Relaxed structures from a DFT study of these cases:
- an Al vacancy with added H near the interface of amorphous Al2O3 on amorphous InGaZnO4
- an Al vacancy near the interface of amorphous Al2O3 on amorphous InGaZnO4

They can include metastable forms and reference structures, such as a clean host or a free molecule. Learned potentials proposed many of the starting structures, and made any amorphous part.

A periodic cell (Al51Ga20HIn20O158Zn20, charge +1, net moment 1 μB), relaxed in HSE06:
270
Lattice="11 0 0 0 11 0 0 0 25.6374" pbc="T T T"
O 7.595 9.458 0.246
Ga 8.318 3.744 0.28
O 0.327 9.996 0.288
In 2.538 3.935 0.436
O 5.729 7.169 0.593
Zn 6.916 0.2 0.727
Zn 3.53 0.573 0.712
Ga 5.791 5.313 1
O 9.059 5.322 1.01
In 3.633 7.541 1.053
O 1.469 7.764 1.139
In 9.448 9.153 1.06
O 5.907 3.228 1.159
In 0.014 6.202 1.158
O 3.917 5.315 1.399
O 3.099 2.261 1.639
O 9.023 2.698 1.633
Zn 10.919 3.008 1.564
O 3.396 9.83 1.606
O 0.384 1.092 1.725
Zn 1.513 9.671 1.859
O 0.923 4.523 2.182
O 5.861 0.342 2.399
O 9.649 7.576 2.501
O 8.826 10.629 2.499
Ga 5.881 2.167 2.593
O 6.404 5.541 2.835
Zn 8.477 5.811 2.849
Ga 10.401 0.367 3.08
O 4.316 7.651 3.057
Zn 4.518 4.802 3.288
Ga 2.887 2.064 3.433
O 0.42 9.781 3.485
In 4.334 9.879 3.483
Zn 8.885 2.869 3.554
O 1.023 6.765 3.676
O 4.641 2.838 3.843
O 7.171 2.126 3.903
Ga 10.714 8.03 3.945
Ga 1.25 4.92 3.983
O 2.98 0.398 4.126
O 9.42 4.599 4.16
Zn 2.832 7.187 4.231
In 7.422 10.905 4.18
In 6.057 7.253 4.286
O 6.104 9.327 4.343
O 1.685 3.052 4.353
O 10.14 1.488 4.513
O 3.136 5.258 4.527
O 7.96 6.94 5.02
Zn 1.648 10.228 5.007
O 3.022 8.887 5.07
Ga 5.756 2.428 5.451
Zn 0.194 2.897 5.646
O 8.805 10.128 5.558
O 6.391 4.206 5.664
O 10.664 8.134 5.735
O 6.541 0.852 5.927
O 0.832 4.931 5.893
In 8.493 5.094 5.906
O 5.049 6.841 6.09
In 2.826 4.077 6.301
O 4.188 2.384 6.512
In 9.853 0.532 6.613
In 8.736 8.286 6.624
Zn 0.362 6.6 6.74
O 0.894 10.755 6.713
In 3.912 8.342 6.89
O 9.774 2.635 7.031
Zn 2.802 0.959 7.06
O 1.557 2.577 7.144
O 4.17 10.419 7.274
Zn 5.63 5.466 7.352
O 9.454 6.309 7.371
O 7.457 4.407 7.61
O 1.818 7.74 7.564
In 6.42 10.847 7.693
O 7.063 8.82 7.755
Ga 0.87 9.33 7.925
O 3.998 4.527 7.973
O 8.483 0.425 8.244
In 8.118 2.551 8.457
Ga 4.43 2.744 8.496
O 10.177 8.967 8.544
O 6.114 1.966 8.617
In 0.283 3.076 8.735
O 3.356 1.222 9.041
Zn 8.497 5.574 8.954
O 4.251 8.336 8.977
O 6.019 6.054 9.222
Ga 3.921 10.241 9.177
O 0.017 1.096 9.296
O 2.02 9.799 9.365
Zn 2.331 7.634 9.548
O 9.441 3.894 9.553
In 6.361 8.14 9.577
O 5.71 10.485 9.734
Zn 1.691 0.606 10.054
O 1.635 3.917 10.055
Ga 10.024 7.904 10.136
In 9.475 0.071 10.203
O 8.377 7.024 10.213
O 4.537 3.44 10.341
Ga 4.748 5.29 10.304
O 0.551 6.917 10.282
Zn 6.125 1.321 10.534
O 8.097 1.661 10.584
O 3.275 6.429 10.741
Ga 2.914 3.059 11.174
O 9.73 9.309 11.282
In 1.33 5.424 11.54
In 9.137 3.131 11.556
O 6.052 8.375 11.633
O 2.315 1.421 11.664
O 3.582 9.357 11.838
Zn 7.414 6.345 11.938
Ga 4.394 7.519 11.929
O 5.451 5.835 11.989
O 10.46 0.551 12.166
O 5.327 1.097 12.246
O 10.985 3.246 12.317
Zn 5.348 10.158 12.322
O 8.13 4.606 12.521
O 2.825 4.248 12.562
Ga 0.935 1.419 12.852
Ga 10.624 9.816 12.913
O 0.796 8.299 13.125
Ga 2.503 9.107 13.297
O 0.37 5.525 13.398
O 8.109 7.461 13.391
Zn 4.371 4.939 13.47
O 3.519 7.353 13.517
Ga 5.869 1.956 13.727
O 7.742 2.044 13.736
O 1.381 10.682 13.801
O 5.873 3.784 14.033
Al 0.036 3.889 14.046
H 8.884 7.217 13.98
Al 7.726 3.888 14.082
O 6.215 10.042 14.176
Al 0.541 6.983 14.344
O 0.799 2.288 14.415
Ga 7.029 8.433 14.444
O 9.567 10.162 14.416
O 9.402 3.518 14.777
In 9.185 1.149 14.982
O 10.069 7.415 15.075
O 2.997 9.198 15.143
Al 3.551 7.434 15.342
O 5.218 1.395 15.416
O 4.049 5.615 15.436
O 5.756 7.43 15.432
O 7.501 5.097 15.505
O 1.851 6.67 15.47
Al 1.747 10.376 15.593
Al 9.734 8.954 15.742
Al 6.089 10.865 15.755
O 2.947 3.337 15.888
O 0.552 4.23 15.898
Al 2.301 5.014 16.044
Al 1.316 2.454 16.129
Al 5.699 5.666 16.089
O 7.993 8.666 16.1
O 7.701 0.375 16.283
O 2.097 0.887 16.357
O 0.296 9.623 16.405
Al 4.459 2.674 16.498
O 10.451 1.896 16.627
Al 9.731 3.614 16.591
O 8.473 5.11 16.602
O 5.471 9.65 16.882
O 5.556 4.024 16.977
Al 6.586 8.16 17.048
O 8.019 2.786 17.302
O 3.746 7.604 17.271
O 6.491 6.35 17.574
Al 7.164 4.254 17.672
O 2.217 5.243 17.818
Al 4.079 9.229 17.848
O 2.595 10.053 17.814
Al 7.792 1.146 17.863
O 4.143 1.79 17.988
O 1.436 2.581 18.07
Al 0.824 9.509 18.131
Al 2.491 0.924 18.195
O 10.236 3.759 18.393
Al 2.628 6.832 18.395
Al 10.79 1.808 18.583
O 1.196 7.809 18.586
O 6.391 0.5 18.71
O 0.761 0.207 18.826
O 9.236 0.869 18.829
Al 1.165 4.237 18.848
O 6.905 8.473 18.789
O 10.149 9.085 18.828
O 9.012 6.64 19.21
Al 7.239 6.717 19.18
O 7.511 4.642 19.37
Al 4.976 1.414 19.541
Al 9.43 4.925 19.534
Al 10.633 7.423 19.471
O 4.559 9.247 19.611
O 0.226 5.588 19.717
Al 6.362 9.919 19.834
Al 9.436 10.377 19.763
O 3.522 6.661 19.909
O 3.182 0.763 19.991
O 2.173 4.049 20.341
O 0.413 2.012 20.401
O 6.01 6.327 20.405
O 5.896 2.725 20.493
O 7.938 10.269 20.597
Al 0.976 0.25 20.699
Al 4.888 7.709 20.731
Al 6.098 4.555 20.827
O 1.94 9.683 20.85
O 5.457 0.259 20.928
Al 3.673 10.278 21.029
Al 2.992 5.439 21.065
O 9.559 4.612 21.218
O 10.895 7.567 21.215
O 10.401 10.532 21.168
O 6.252 8.716 21.449
Al 1.407 2.927 21.502
O 4.418 4.59 21.716
Al 6.51 1.524 21.83
Al 0.074 5.727 21.756
Al 1.536 8.182 21.816
O 1.848 6.359 22.029
O 3.671 8.343 21.954
Al 7.599 9.58 22.183
O 8.179 2.162 22.255
Al 8.633 3.89 22.446
O 7.093 4.744 22.359
O 1.037 0.562 22.507
O 2.783 2.428 22.541
O 0.621 4.041 22.569
O 3.828 10.852 22.839
Al 10.627 10.301 22.905
Al 4.191 3.359 22.959
O 9.09 9.082 23.028
O 6.955 0.043 23.056
O 5.595 2.305 23.17
Al 2.493 0.863 23.333
O 10.142 5.923 23.34
O 0.799 8.95 23.336
O 5.061 6.503 23.573
Al 4.171 7.966 23.599
Al 6.591 5.783 23.699
Al 9.414 7.456 23.781
Al 5.326 10.818 23.787
Al 8.663 1.618 23.896
O 9.272 3.496 24.123
O 7.666 7.147 24.143
O 10.021 0.536 24.215
Al 0.038 4.231 24.207
O 5.404 9.116 24.262
O 4.121 3.515 24.718
O 2.871 8.078 24.756
O 2.136 0.657 24.998
Al 5.714 2.583 25.052
O 6.749 4.644 25.09
Al 1.089 8.472 25.054
O 7.5 1.921 25.195
O 1.098 5.239 25.222
Al 6.625 8.203 25.159
O 5.189 0.783 25.282
O 0.515 2.744 25.282
O 10.318 7.753 25.288
Al 0.439 0.872 25.514

A periodic cell (Al52Ga20In20O158Zn20), relaxed in r2SCAN:
270
Lattice="11 0 0 0 11 0 0 0 25.6374" pbc="T T T"
O 7.586 9.485 0.243
Ga 8.296 3.752 0.328
O 0.286 9.932 0.275
In 2.579 3.956 0.509
Zn 6.923 0.251 0.656
Zn 3.553 0.54 0.68
O 5.721 7.194 0.669
Ga 5.708 5.31 1.088
O 8.984 5.325 1.102
In 3.591 7.517 1.083
O 1.402 7.724 1.137
In 9.422 9.09 1.083
O 5.88 3.229 1.187
In 10.961 6.148 1.162
O 3.853 5.391 1.326
O 3.108 2.204 1.641
O 9.079 2.659 1.624
O 3.371 9.806 1.592
Zn 10.983 2.904 1.658
O 0.425 0.986 1.77
Zn 1.496 9.637 1.857
O 0.943 4.477 2.187
O 5.848 0.278 2.341
O 8.851 10.571 2.53
Ga 5.84 2.102 2.578
O 9.685 7.526 2.551
O 6.425 5.551 2.875
Zn 8.481 5.795 2.969
Ga 10.427 0.289 3.135
O 4.346 7.699 3.092
Ga 2.885 2.007 3.437
Zn 8.884 2.845 3.535
O 0.456 9.711 3.524
In 4.336 9.874 3.477
O 1.121 6.714 3.72
O 7.187 2.06 3.85
O 4.636 2.666 3.897
Zn 5.036 4.677 3.988
Ga 1.381 4.869 3.975
Ga 10.786 7.958 3.984
O 2.952 0.34 4.153
In 7.459 10.902 4.191
O 9.385 4.528 4.265
Zn 2.94 7.111 4.297
In 6.085 7.319 4.304
O 1.674 2.997 4.35
O 10.137 1.442 4.537
O 6.088 9.384 4.46
O 3.252 5.171 4.572
O 7.978 6.886 5.024
Zn 1.67 10.151 5.054
O 3.043 8.822 5.155
Ga 5.774 2.39 5.503
O 6.216 4.206 5.545
Zn 0.161 2.918 5.641
O 8.833 10.056 5.566
O 10.711 8.084 5.784
O 0.888 4.88 5.904
O 6.656 0.875 5.988
In 8.326 4.979 5.977
O 5.099 6.795 6.123
In 2.839 4.013 6.368
In 9.863 0.504 6.603
O 4.191 2.295 6.582
In 8.748 8.216 6.647
Zn 0.34 6.504 6.761
O 0.913 10.696 6.755
O 9.772 2.615 7.047
In 3.942 8.265 6.969
Zn 2.795 0.876 7.112
O 1.553 2.492 7.153
Zn 5.69 5.351 7.35
O 9.447 6.255 7.406
O 4.212 10.354 7.371
O 1.812 7.645 7.622
In 6.421 10.78 7.707
O 7.474 4.392 7.805
O 7.075 8.763 7.805
Ga 0.858 9.246 7.937
O 4.034 4.475 8.042
O 8.492 0.375 8.241
In 8.124 2.52 8.503
Ga 4.449 2.671 8.531
O 6.111 1.845 8.643
O 10.166 8.943 8.624
In 0.282 3.029 8.745
Zn 8.54 5.514 9.043
O 3.38 1.142 9.118
O 4.258 8.262 9.088
O 5.993 6.07 9.241
O 0.023 1.04 9.329
Ga 3.924 10.15 9.287
O 1.998 9.722 9.389
Zn 2.291 7.544 9.583
O 9.499 3.813 9.653
In 6.396 8.097 9.669
O 5.755 10.342 9.862
O 1.699 3.844 10.025
Zn 1.69 0.534 10.064
Ga 10.02 7.869 10.21
In 9.459 10.984 10.152
Ga 4.742 5.247 10.281
O 0.515 6.846 10.344
O 8.347 7.014 10.306
O 4.597 3.382 10.376
Zn 6.131 1.272 10.538
O 8.076 1.562 10.591
O 3.234 6.335 10.756
Ga 2.959 2.988 11.168
O 9.733 9.299 11.348
In 9.152 2.947 11.649
In 1.249 5.277 11.559
O 2.293 1.372 11.675
O 3.533 9.335 11.732
Ga 4.324 7.44 11.931
O 5.442 5.833 11.994
O 6.041 8.377 11.986
Zn 7.516 6.281 12.087
O 10.337 0.647 12.241
O 5.274 1.104 12.212
O 0.031 3.346 12.324
Zn 5.223 10.211 12.272
O 8.117 4.508 12.453
O 2.796 4.153 12.579
Ga 0.902 1.47 12.837
Ga 10.575 9.868 12.968
O 0.716 8.341 13.227
Ga 2.457 9.129 13.238
Zn 4.379 4.808 13.419
O 0.376 5.577 13.459
O 3.384 7.396 13.471
Ga 5.967 1.852 13.689
O 7.858 2.064 13.742
O 8.113 7.271 13.704
O 1.364 10.726 13.743
O 5.834 3.644 13.912
Ga 6.698 8.359 13.899
Al 7.649 3.959 14.072
Al 10.992 3.954 14.098
O 6.278 10.128 14.125
O 0.596 2.251 14.437
Al 0.606 7.008 14.409
O 9.536 10.105 14.483
O 9.355 3.795 14.841
In 9.312 1.168 14.995
O 3.057 9.283 15.06
O 7.248 5.351 15.162
O 4.051 5.652 15.295
Al 3.6 7.514 15.303
O 5.636 7.581 15.324
O 5.316 1.401 15.403
O 10.207 7.303 15.398
Al 8.577 6.55 15.528
O 1.91 6.749 15.532
Al 1.819 10.448 15.54
Al 6.184 10.89 15.731
O 2.994 3.356 15.774
O 0.638 4.267 15.895
Al 5.678 5.722 15.945
Al 9.776 8.98 15.855
Al 2.39 5.047 15.999
Al 1.33 2.508 16.107
O 8.14 8.263 16.23
O 7.815 0.325 16.301
O 2.138 0.966 16.281
O 0.377 9.689 16.336
Al 4.541 2.746 16.403
O 10.463 1.958 16.63
Al 9.734 3.701 16.686
O 5.622 4.107 16.846
O 5.499 9.723 16.838
O 8.908 5.307 17.041
Al 6.527 8.209 16.968
O 8.022 2.901 17.211
O 3.814 7.669 17.252
Al 7.263 4.485 17.518
O 6.517 6.404 17.452
O 2.67 10.177 17.733
Al 7.839 1.253 17.823
O 2.402 5.246 17.774
Al 4.116 9.299 17.84
O 4.212 1.907 17.911
O 1.499 2.63 18.038
Al 2.561 1.041 18.143
Al 0.902 9.621 18.065
Al 2.639 6.884 18.339
O 10.289 3.626 18.488
O 1.303 7.981 18.542
O 6.428 0.583 18.647
Al 10.822 1.86 18.628
O 10.161 9.165 18.649
Al 1.129 4.34 18.696
O 6.779 8.534 18.729
O 0.812 0.263 18.811
O 9.252 0.918 18.821
O 0.126 5.797 19.019
Al 7.196 6.807 19.168
O 7.482 4.785 19.289
Al 9.432 5.11 19.258
Al 10.652 7.506 19.324
O 8.926 6.875 19.396
Al 5.054 1.543 19.469
O 4.527 9.348 19.621
Al 9.437 10.386 19.69
Al 6.351 9.999 19.786
O 3.266 0.917 19.909
O 3.431 6.744 19.92
O 1.914 4.24 20.349
O 0.424 1.979 20.432
O 5.966 2.823 20.448
O 5.933 6.407 20.363
O 7.946 10.245 20.533
Al 0.954 0.254 20.708
Al 4.823 7.782 20.733
Al 6.152 4.642 20.774
O 5.511 0.375 20.874
O 2.03 9.786 20.858
Al 3.723 10.493 20.947
O 9.749 4.72 20.974
Al 2.946 5.498 21.069
O 0.069 7.54 21.056
O 10.409 10.458 21.113
Al 1.304 3.014 21.491
O 6.177 8.799 21.459
O 4.377 4.605 21.649
Al 6.577 1.67 21.815
Al 0.034 5.815 21.818
Al 1.638 8.209 21.79
O 3.596 8.25 22.006
O 1.806 6.306 22.145
Al 7.57 9.632 22.142
O 8.249 2.351 22.26
O 7.177 4.87 22.302
Al 8.854 4.199 22.409
O 0.994 0.535 22.529
O 2.702 2.484 22.518
O 0.448 4 22.646
O 3.845 10.934 22.769
Al 4.147 3.403 22.93
Al 10.601 10.288 22.883
O 6.957 0.116 23.006
O 9.046 9.104 22.997
O 5.607 2.42 23.132
O 9.785 5.959 23.116
Al 2.465 0.881 23.317
O 0.768 8.915 23.299
O 5.021 6.453 23.626
Al 4.142 7.924 23.635
Al 6.577 5.774 23.714
Al 5.33 10.838 23.743
Al 9.278 7.49 23.771
Al 8.706 1.738 23.878
O 10 0.549 24.209
O 9.314 3.55 24.212
O 7.579 7.181 24.197
Al 0.103 3.951 24.338
O 5.361 9.135 24.262
O 4.069 3.499 24.701
O 2.83 8.065 24.771
O 2.143 0.549 24.977
Al 5.717 2.66 25.026
Al 1.049 8.424 25.027
O 6.7 4.617 25.101
O 5.191 0.825 25.228
O 7.503 1.958 25.185
O 1.008 5.162 25.22
O 10.27 7.689 25.24
Al 6.564 8.234 25.211
O 0.58 2.594 25.364
Al 0.445 0.761 25.532
